DFT results

Compound & Symmetry & Case & Functional & Remark & Result \\
\hline
SrHfTa2O8 & Cm & +0.75% biaxial strain in the (001) plane & DFT (PBEsol) & - & mean electron effective mass 1.09 electron masses \\
MnFe$_{3}$ & P2/m, monoclinic & +3.38% shear, axes [001] and [010] & DFT (PBEsol) & - & mean distance to the nearest neighbour 2.376 Å; shortest distance from Mn to its first shell of neighbours 2.376 Å; longest distance from Mn to its first shell of neighbours 2.446 Å \\
Cd$_{3}$F$_{2}$Br$_{4}$ & I4/mmm, tetragonal & pressurized to 3 GPa & HSE06@PBE & - & calculated smallest direct gap 3.110 eV \\
In$_{3}$BP$_{4}$ & P$\bar{4}$3m, cubic & pressurized to 1 GPa & GFN1-xTB (tight binding) & - & volume 22.1 Å³ per atom \\
InGaAlP$_{3}$ & Cm, monoclinic & uniaxial strain ∥ [010]: -4.5% & DFT (PBE) & - & calculated smallest direct gap 1.300 eV \\
BeZnO$_{2}$ & Pmn2$_{1}$, orthorhombic & - & DFT (PBE) & - & lattice constant a 2.937 Å; lattice constant b 5.402 Å; lattice constant c 4.724 Å; density 4.714 g/cm³; mean distance to the nearest neighbour 1.732 Å; shortest distance from Be to its first shell of neighbours 1.623 Å \\
Hf$_{3}$ZrC$_{3}$P & Pmmm, orthorhombic & - & r2SCAN meta-GGA & - & density of states within about 0.2 eV of the Fermi level 0.194 states/eV per atom \\
Ba3HfZr2O9 & Cmmm & +1.5% biaxial strain in the (001) plane & DFT (PBEsol) & - & longest distance from O to its first shell of neighbours 2.132 Å; strain normal to the (001) plane -0.727 % \\
3R-MoS$_{2}$ & R3m, rhombohedral & under biaxial strain of +1.5% in the (0001) plane, other dimensions fixed & PBE+D3(BJ) & - & calculated smallest direct gap 1.610 eV \\
Sn$_{4}$As$_{3}$ & R$\bar{3}$m, rhombohedral & +3.6% [1$\bar{1}$00] uniaxial strain, lateral dimensions fixed & DFT (PBEsol) & doubtful & density of states within about 0.2 eV of the Fermi level 0.382 states/eV per atom \\
Cs2PdI6 & I4/mmm & (001)-plane biaxial strain: +0.5% & MACE-MPA-0 (machine-learned potential) & - & volume 45.5 Å³ per atom \\
ordered Ti$_{0.5}$Zr$_{0.5}$O$_{2}$ & Pc, monoclinic & - & DFT (PBE) & - & volume 11.2 Å³ per atom \\